{"formula": "a-SiO₂ slab carrying 1.4 free OH per nm² of surface", "case": "etch step (*O)SiF3 + HF(g) + H2O(g) → *OH + H2O(g) + SiF4(g) (HF breaking the last Si-O back bond, with H2O as the proton's relay; once the site has reacted with 2 HF), scission of the 1.59 Å bond at the Si with starting bonds Si-F 1.56, 1.57, 1.58 Å and Si-O 1.59 Å, in-plane cell area 1.45 nm²", "xc": "HSE06-D3(BJ)//r²SCAN+rVV10", "remark": "r2SCAN+rVV10 missed its lab check on barriers; a higher saddle may lie on the way; one patch of a glass that a learned potential made; one site of one small amorphous model; the barrier may be largely the molecule's release from another site; the saddle covers only a later part of the step; the surface is metastable, as it has a lower form", "Ea (from the adsorbed state) [eV]": 1.44, "effective barrier (largest energy rise from an earlier to a later state along the pathway, including desorption) [eV]": 1.93}
{"formula": "α-aluminum oxide", "sg": "R-3c", "case": "arsenic substitutional on oxygen, N↑ − N↓ equivalent to 1 μB at q = +2 and 0 μB at q = +1", "xc": "r2SCAN", "remark": "one charge is never the lowest (negative U); such energies were too low in their lab check", "vertical emission energy for recombination of a conduction band electron with the defect in charge state +2 [eV]": 3.45, "E_abs for electron photoemission to the conduction band from q = +1 (vertical) [eV]": 6.15, "photon energy of vertical emission on hole capture at charge +1, if radiative [eV]": 1.00, "vertical photoionization energy for hole emission from charge state +2 [eV]": 3.70}
{"formula": "wurtzite gallium(III) nitride", "case": "defect pair of a manganese substitutional on gallium and an oxygen substitutional on nitrogen, charge 0, spin 5/2, about Cs symmetry, nucleus: Ga with 4 N at 1.91 to 1.97 Å, 3.19 Å from the atom with the most spin, mean of 2 alike", "xc": "HSE06", "⁶⁹Ga quadrupole coupling constant [MHz]": -8.47, "quadrupolar asymmetry parameter ηQ": 0.58, "site spin magnetisation (Voronoi-cell integration) [electrons]": 0.007, "atomic s spin population ρs (PAW sphere) [electrons]": 0.002, "atomic p spin population ρp (PAW sphere) [electrons]": 0.003, "d-projected spin magnetization within the atom's PAW sphere [electrons]": 0.002}
{"formula": "hydroxylated monoclinic HfO₂(-111) surface (2.3 terminal OH/nm², 2.3 bridging OH/nm²)", "case": "C atom (in C10H24N3W; bonded to 3 H and C; 4.8 Å above the adsorbate-free surface's top heavy atom; one of 3 alike) of the adsorbed product of the step O-H* + W(NtBu)2(NMe2)2 → O-W(NtBu)2(NMe2)* + HNMe2, areal coverage of 0.76 per square nanometer", "xc": "HSE06 ΔSCF on r²SCAN+rVV10 geometries", "remark": "not checked against measurements; the product may have lower forms", "core-level C 1s binding-energy shift (relative to C bonded to 3 H and C in gaseous W(NtBu)2(NMe2)2) [eV]": 0.17}
{"formula": "C substituting for Si at the coincidence interface of tetragonal MoSi2(110) with Ti(0001)", "case": "one solute atom per 0.71 nm², matched at 4:9 surface cells, rotated by 0.1°, Ti strained by 2.8% and 2.5%", "xc": "RPBE", "remark": "not checked against measurements; an idealized interface, with no sites tried inside the Ti; a lower structure may exist; a lower, rearranged form isn't counted; the solute relaxes over 1 Å off that site", "min E_seg vs. substitutional solute in bulk MoSi₂ (E_seg < 0: segregation favored) [eV]": -2.08}
{"formula": "hexagonal La2O3", "sg": "P-3m1", "case": "Al on La's site next to a vacancy of O, charge +1, at a 6-fold site of O, C1 but nearly Cs symmetry, local vibrational mode: the 2nd highest of 4, mainly a stretch of O-Al", "xc": "RPBE at r²SCAN's lattice", "remark": "its lab check passed, but had no case like this", "harmonic frequency [1/cm]": 644}
{"formula": "Zn on Ru's site in amorphous Ru50Ti50", "case": "mean over sites", "xc": "r2SCAN", "remark": "this method missed its lab check; a learned potential made the glass; sites were chosen for an easy hop of the host's atom", "difference in vacancy-mediated diffusion activation energy from Ru self-diffusion, taken as barrier difference less vacancy binding energy [eV]": -0.15}
{"formula": "wurtzite ZnO(10-10), hydroxylated with 3.0 nm⁻² terminal OH, 3.0 nm⁻² bridging OH and 3.0 nm⁻² H₂O", "case": "reaction O-H* + Si2Cl6 → O-Si(SiCl3)Cl2* + HCl (first ligand exchange; SiCl3 = trichlorosilyl), 1.34 nm² slab cell", "xc": "transition-state theory on r²SCAN+rVV10", "remark": "this method missed its lab check on barriers; a barrierless path may exist; a lower path may exist", "log10 r (r in s⁻¹ per free site), from the gas phase at 1 Torr and 200 °C": 2.9, "log10 r (r in s⁻¹ per free site), from the gas phase at 1 Torr and 300 °C": 2.4, "log10 r (r in s⁻¹ per free site), from the gas phase at 1 Torr and 400 °C": 2.1}
{"formula": "Si(110) covered with hydrogen except at the reacting site", "case": "band of the Ge-H stretch of GeH bonded to three Si (one mode per cell) at the reacting site before the step Cl* + H* → HCl(g) (at two top atoms that face each other across a trough (Ge-Cl and Ge-H)), lateral cell size 1.3 nm²", "xc": "rev-vdW-DF2", "average interatomic distance in the bonds that stretch [Å]": 1.548}
{"formula": "AbC AbC-stacked SnSSe/PtSe₂ heterobilayer with SnSSe on top, ordered Se-Sn-S from the bottom", "case": "sites labeled bottom to top, uppercase for anions and lowercase for cations, strained to the same lattice parameter", "xc": "HSE06 on r²SCAN+rVV10 geometries", "remark": "not checked against measurements", "calculated energy band gap [eV]": 1.1}
{"formula": "reaction Ru(EtCp)(dmpd)* → Ru(dmpd)* + (EtCp)* on Ru(10-15) precovered with 5.9 O per nm²", "case": "1.69 nm² cell, dmpd: 2,4-dimethylpentadienyl", "xc": "harmonic transition-state theory on r²SCAN+rVV10//rev-vdW-DF2", "remark": "the same calculation in rev-vdW-DF2 missed its lab check on clean surfaces' barriers; the barrier may be far too high, as the path may not begin at the reactant's lowest pose; the layer rearranges into a higher form than its reference, and a lower one may exist; the search may have missed a lower arrangement of the layer; may be too fast, as any rise to the separated fragments isn't counted", "log₁₀ of the reaction probability per gas-surface collision at 300 °C, without blocking by the layer": 0.0}
{"formula": "4H-silicon carbide", "case": "defect pair of a beryllium substitutional on silicon and a titanium substitutional on silicon, most stable geometry for each charge state", "xc": "DD-r²SCAN", "remark": "not checked against measurements", "minimum principal component of the elastic dipole tensor, charge state -2, Fermi level at the valence band maximum (positive for expansion) [eV]": 4.8, "median eigenvalue of Pij for q = -2 and EF = Ev (positive = lattice expansion) [eV]": 7.6, "largest principal value of the elastic dipole tensor in charge state -2 with the Fermi level at the VBM (positive for lattice expansion) [eV]": 7.7}